{"compound": "AlCo", "space_group": "No. 221", "system": "one S atom captured by the Co monovacancy, S coordinated by 8 Al and 6 Co", "method": "DFT (r2SCAN)", "remark": "run without spin, though r2SCAN would give the crystal moments", "S LVM energy (lowest of 3 modes, fixed host) [meV]": 22, "intermediate ħω of the three localized S modes in a rigid host lattice [meV]": 22, "energy of the highest of the three local vibrational modes of S in a frozen host lattice [meV]": 22}
{"compound": "As2Se3", "space_group": "No. 12", "system": "zinc on the arsenic site, at the 4i position with 6 Se nearest neighbours, average bond length 2.68 Å, with elemental reservoirs", "method": "rev-vdW-DF2 with HSE06 band edges", "remark": "not checked against measurements", "formation energy (EF = Eg/2) [eV]": -0.61, "favored charge state for the Fermi level at the gap center [e]": -1}
{"compound": "rutile SnO2", "system": "titanium interstitial defect", "method": "DFT (r2SCAN)", "d_min(Ti–O), q = +4 [Å]": 1.89, "d_min(Ti–O), q = +3 [Å]": 1.94}
{"compound": "perovskite modification of LaErO3", "system": "stress-free Pnma structure, pseudocubic axes a ≤ b ≤ c, single domain, 0 K, constant strain", "method": "DFT-PBEsol", "remark": "not checked against measurements", "large-signal permittivity along c over ±1 MV/cm": 51.7, "induced polarisation along the c axis at 1 MV/cm [μC cm⁻²]": 4.49, "ESD at 1 MV/cm along c [J/cm³]": 2.26}
{"compound": "Au3Cu", "space_group": "No. 221", "system": "grain-boundary-free, perfectly rough surfaces (p = 0), orientationally averaged", "method": "r²SCAN + a Boltzmann size-effect model", "remark": "not checked against measurements; its bulk resistivity comes from a calculation that missed its lab check", "resistivity at 295 K for a film thickness of 5 nm [μΩ-cm]": 14.1, "resistivity at 295 K for a film thickness of 10 nm [μΩ-cm]": 9.85, "resistivity at 295 K for a film thickness of 20 nm [μΩ-cm]": 7.46, "resistivity at 295 K for a film thickness of 50 nm [μΩ-cm]": 5.90}
{"compound": "otherwise clean Si0.5Ge0.5(001)-(2×1) coherently strained to Si (−2.0% strain)", "system": "reaction BH2* → BH* + H* (decomposition of an adsorbed fragment; the group's H moves to a surface Si atom that is three or more bonds from its site, and its B atom bonds to a surface Si atom that is two bonds from its site) at the two atoms of one dimer (Si-BH2 and Si-H), 2.36 nm² supercell", "method": "transition-state theory on r²SCAN+rVV10", "remark": "this method missed its lab check on barriers; a state with two lone dangling bonds may have a lower, spin-polarized form; one random arrangement of the alloy; the surface rearranged as it relaxed", "log10(k/s⁻¹) at 400 °C": -2.3, "log10(k/s⁻¹) at 600 °C": 1.4, "log10(k/s⁻¹) at 800 °C": 3.7, "log10(k/s⁻¹) at 1000 °C": 5.3}
{"compound": "the Si vacancy on Lu/Si-terminated CrB-type LuSi(001)", "system": "ideal cut", "method": "PBEsol + transition-state theory with r²SCAN vibrations", "remark": "the same calculation in r2SCAN missed its lab check on pure metals' adatoms; this ideal face wouldn't be stable in equilibrium", "log10 of the in-plane defect diffusivity perpendicular to [100] in cm²/s at 300 °C": -20.1, "log10 of the surface mass-transport diffusivity δD (cm³/s) at 100 °C across [100], stoichiometric crystal": -51.8, "log10 of the surface mass-transport diffusivity δD (cm³/s) at 300 °C across [100], stoichiometric crystal": -36.8, "log10 of the surface mass-transport diffusivity δD (cm³/s) at 400 °C across [100], stoichiometric crystal": -32.6}
{"compound": "InF3(01-12) slab", "system": "reaction In(OCH3)* + F* + CH3OH(g) → In(OCH3)2* + HF(g) at a top In atom (originally bonded to 6 F), 1.17 nm² supercell", "method": "RPBE//r²SCAN+rVV10", "remark": "not checked against measurements", "reaction energy of the ligand's uptake [eV]": 0.52}
{"compound": "excess hydrogen atom in a-Ti37Al27C36", "system": "in one cell, at the highest saddle of the easiest endless path, with nearby atoms Al 1.69, Ti 1.86, Al 2.01 Å away, without zero-point energy", "method": "RPBE on rescaled r²SCAN geometries", "remark": "not checked against measurements; for H in metallic glasses such barriers are mostly above the measured ones; a learned potential made the glass", "activation energy Qp for permeation from gaseous H2 on a per-atom basis [eV]": 0.53, "diffusion barrier [eV]": 0.93}
{"compound": "non-crystalline In–Ga–Zn oxide with [In]:[Ga]:[Zn] = 3:1:2", "system": "nearest metal to an H on metal at interstitial H (charge -1)", "method": "LAK ΔSCF on r²SCAN geometries", "remark": "not checked against measurements; a learned potential made the glass; without the cell's charged background, about 0.2 eV higher per unit of positive charge; some sites aren't minima in HSE06; some sites include a lasting rearrangement of the glass; most sites probably have a lower form", "average Zn 2p binding energy of the 4 sites bonded to 3 O and 1 H minus the average for Zn in the defect-free film [eV]": -0.07, "average Zn 2p binding energy of the 6 sites bonded to 4 O and 1 H minus the average for Zn in the defect-free film [eV]": 0.09}
{"compound": "perovskite modification of RbTaO3", "system": "stress-free, space group Pm-3m, pseudocubic axes a ≤ b ≤ c, single domain at 0 K and fixed strain", "method": "DFT (LDA)", "remark": "the same calculation in r2SCAN+rVV10 missed its lab check; a very soft mode makes the permittivity uncertain along one axis; functionals disagree over twofold along one direction; functionals disagree on whether it's polar; the soft mode is very sensitive to the pseudopotentials", "min. principal dielectric constant (static)": 930, "intermediate principal value of the static permittivity tensor": 1140, "static dielectric constant εs (largest principal component)": 1140}
{"compound": "fcc Ir", "space_group": "Fm-3m", "system": "Au on Ir's site", "method": "DFT (r2SCAN)", "remark": "the same calculation in PBEsol missed its lab check", "V_rel [Å3]": 2.9, "dE_f/dε for biaxial strain in the (111) plane, tension positive [meV/%]": -102, "∂E_form/∂ε for [100] uniaxial loading with free lateral relaxation, tensile strain positive [meV/%]": -30}
{"compound": "the reaction CH2C(CH)OH* → CH2C(CH)O* + H* on Ru(0001)", "method": "optB88-vdW//rev-vdW-DF2", "remark": "not checked against measurements", "surface reaction energy ΔE, each adsorbate in its own cell [eV]": -0.28}
{"compound": "a-HfO2 with a surface OH coverage of 6.7 per nm²", "system": "reaction O-[C4H12NSi]* + Hf(OtBu)4 → O-Hf(OtBu)3* + [C4H12NSi]OtBu (Hf(OtBu)4 = tetrakis(tert-butoxo)hafnium) at a full inhibitor layer of bis(dimethylamino)dimethylsilane (bound by SiMe2(NMe2)2 + H* → SiC4H12N* + C2H7N; 1.7 per nm²), surface cell area 1.19 nm²", "method": "optB88-vdW//r²SCAN+rVV10", "remark": "not checked against measurements; crowded by its periodic images; from a constrained structure, not a true saddle; one patch of a glass that a learned potential made", "transition-state energy relative to the adsorbed state [eV]": 2.56}
{"compound": "AlMe2(OiPr) adsorbed on hydroxylated hexagonal La2O3(0001), with 10.0 OH per nm²", "system": "molecularly adsorbed at 0.83 per nm²", "method": "rev-vdW-DF2//r²SCAN+rVV10", "remark": "not checked against measurements; one of several forms of this termination; counts from the monomer, though the vapour can be largely dimers; the surface is metastable, as it has a lower form", "electronic adsorption energy ΔE_ads, exothermic negative [eV]": -2.56}
{"compound": "the aqueous cleavage of the Ge-Ge bond of Ge(GeH3)3-GeH3 (a cluster model of germanium) by OH⁻", "system": "3 further explicit waters, etchant at 1 mol/L, direct path with no adduct", "method": "B3LYP-D4/C-PCM", "remark": "this method missed its lab check; ωB97M-V's barriers for Ge and SiGe are far above those from measured etch rates", "free energy difference at 25 °C between the two points that fix the ωB97M-V barrier (upper minus lower) [kJ mol⁻¹]": 121.0}
{"compound": "a-SiO2 with a surface OH coverage of 4.1 per nm²", "system": "reaction Ru(acac)2(CO)2 → Ru(acac)2(CO)* + CO (Ru(acac)2(CO)2 = bis(acetylacetonato)dicarbonylruthenium) at a full inhibitor layer of (dimethylamino)trimethylsilane (bound by SiMe3(NMe2) + H* → SiC3H9* + C2H7N; 2.8 per nm²), surface cell area 1.45 nm²", "method": "optB88-vdW//r²SCAN+rVV10", "remark": "not checked against measurements; one patch of a glass that a learned potential made; the slab has a lower form", "final-state energy with products adsorbed, relative to reactants at infinite separation [eV]": 1.70}
{"compound": "Sb substituting for Si at the coincidence interface of C54 TiSi2(001) with Si-terminated 3C-SiC(111)", "system": "1 solute per 0.59 nm², 3:7 surface-cell coincidence, twist 10.7°, SiC strain 1.6% and 1%, axes set so that a < b < c", "method": "DFT-PBEsol", "remark": "the same calculation in r2SCAN missed its lab check; an idealized interface, with no sites tried inside the SiC", "Rice-Wang embrittlement energy per solute atom, signed negative for embrittlers and positive for cohesion enhancers, solute ending up on the TiSi2 fracture surface [eV]": -1.40}
{"compound": "rutile GeO2", "space_group": "P42/mnm", "system": "Zn on Ge's site, in its lowest form at each charge", "method": "DD-r²SCAN", "remark": "not checked against measurements", "algebraically smallest eigenvalue of Pij, the elastic dipole tensor, in the -2 charge state with EF at the valence-band edge (positive if the crystal expands) [eV]": 8.4, "P2 (principal elastic dipole components ordered P1 ≤ P2 ≤ P3, positive = expansive), q = -2, EF = E_VBM [eV]": 14.7, "maximum eigenvalue of the elastic dipole tensor Pij for q = -2 and EF = E_VBM (positive = expansive) [eV]": 17.4}
{"compound": "an O vacancy near the interface of amorphous HfO2 on amorphous Al2O3", "system": "5.0 Å into the amorphous Al2O3 from interface 1, total charge 0, reaction: the O vacancy + H2 → 2 H on its cations", "method": "r²SCAN+rVV10 + transition-state theory with a kT/h prefactor", "remark": "one path at one site in one model; may include a change elsewhere in the stack; not checked against measurements", "log10 of the ZPE-corrected forward rate constant in s⁻¹ at 125 °C": 7.2, "log10 of the ZPE-corrected forward rate constant in s⁻¹ at 400 °C": 9.8, "log10(k_rev/s⁻¹) with zero-point energy correction at 125 °C": -30.9, "log10(k_rev/s⁻¹) with zero-point energy correction at 400 °C": -12.8}
{"compound": "InP", "space_group": "No. 216", "system": "under uniaxial tension along [211], all other stress components relaxed", "method": "DFT (r2SCAN)", "elastic modulus E in the small-strain limit [GPa]": 92}
{"compound": "α-Al2O3", "system": "arsenic on the aluminum site, charge -3, spin 1/2, about C1 symmetry, nucleus: Al with 6 O at 1.85 to 2.02 Å, 2.67 Å from the atom with the most spin", "method": "PBEsol on HSE06 geometries", "remark": "this charge is never the stable one", "net spin within the atom's Voronoi cell [electrons]": 0.055}
{"compound": "gaseous CF3CH=CHCF3", "system": "name: (E)-1,1,1,4,4,4-hexafluoro-2-butene", "method": "PBE0-D3(BJ)//ωB97X-D3(BJ)", "vertical ionization energy [eV]": 11.81, "adiabatic ionization energy [eV]": 11.30}
{"compound": "gas-phase dissociation NbMe3 → NbMe2 + CH3", "method": "B2GP-PLYP-D3(BJ)//ωB97X-D3(BJ)", "remark": "not checked against measurements", "D_0 [eV]": 2.76}